{"formula": "InScY6N8", "sg": "C2/m, #12", "case": "+1.5% [100] uniaxial strain", "xc": "r²SCAN", "electron effective mass [m_0]": 0.29}
{"formula": "W2SSe3", "sg": "P3m1, #156", "xc": "vdW-DF-C09", "electron effective mass [m_0]": 0.49}
{"formula": "Sn2ZnCdO6", "sg": "R3, #146", "case": "(0001) in-plane biaxial strain of +0.5%", "xc": "GGA-PBE", "electron effective mass [m_0]": 0.16}
{"formula": "Hf3N2O3", "sg": "Cmcm, #63", "case": "at 8 GPa", "xc": "GGA-PBE", "electron effective mass [m_0]": 0.87}